Computed values

Formula  Space group  Case  Functional  Remark  Result  observed
nickel tin phosphide NiSn₃P₄  I4̄2m, No. 121  external pressure of 4 GPa  GGA-PBE  doubtful  density of electronic states g(E) within roughly 0.2 eV on either side of the Fermi level 0.069 states/eV per atom  -
A15 Mo3Pt  Pm-3n  +2% biaxial strain in the (111) plane  GGA-PBEsol  doubtful: the average over energy may be far from the value at the Fermi level itself, and can even change the other way  density of electronic states g(E) within roughly 0.2 eV on either side of the Fermi level 1.063 states/eV per atom  -
Y₂VN₂O₂  P6̄m2, No. 187  external pressure of 2.5 GPa  r²SCAN  -  density of electronic states g(E) within roughly 0.2 eV on either side of the Fermi level 0.362 states/eV per atom; spin polarization near EF 91.19 %; maximum local spin moment 0.940 μ_B  -
manganese aluminum (MnAl)  Pm3̄m, No. 221  -  GGA-PBEsol  -  density of electronic states g(E) within roughly 0.2 eV on either side of the Fermi level 1.023 states/eV per atom; Fermi-surface average of vF 2.631 10⁵ m/s; spin polarization near EF -82.85 %; maximum local spin moment 1.835 μ_B  MnAl (τ, P4/mmm): ordered moment 1.94 μB (for Mn)
intermetallic AgCuCd₂  P4/mmm, No. 123  -  PBE+D3  -  density of electronic states g(E) within roughly 0.2 eV on either side of the Fermi level 0.273 states/eV per atom; Fermi-surface average of vF 12.04 10⁵ m/s  -
bcc magnesium metal  -  -  GGA-PBEsol  -  density of electronic states g(E) within roughly 0.2 eV on either side of the Fermi level 0.423 states/eV per atom; C11 36.61 GPa; C12 37.61 GPa; C44 32.27 GPa  -
Mn2VSbS5  -  sheet  GGA-PBE  -  density of electronic states g(E) within roughly 0.2 eV on either side of the Fermi level 0.517 states/eV per atom; spin polarization near EF 54.73 %; maximum local spin moment 3.969 μ_B  -
intermetallic TaCoIr  Imma, No. 74  -  vdW-DF-cx  -  density of electronic states g(E) within roughly 0.2 eV on either side of the Fermi level 1.412 states/eV per atom  -
NbWMo3  Fmm2  -  revPBE  -  density of electronic states g(E) within roughly 0.2 eV on either side of the Fermi level 0.520 states/eV per atom  -
cubic Laves phase MgZn₂  -  -  revPBE  -  density of electronic states g(E) within roughly 0.2 eV on either side of the Fermi level 0.233 states/eV per atom  -
CrNiB8  C2/m  -  LDA  -  density of electronic states g(E) within roughly 0.2 eV on either side of the Fermi level 0.455 states/eV per atom; maximum local spin moment 0.000 μ_B  -
Sn₃Ge₄C  P3m1, No. 156  -  LDA  doubtful  density of electronic states g(E) within roughly 0.2 eV on either side of the Fermi level 0.085 states/eV per atom  -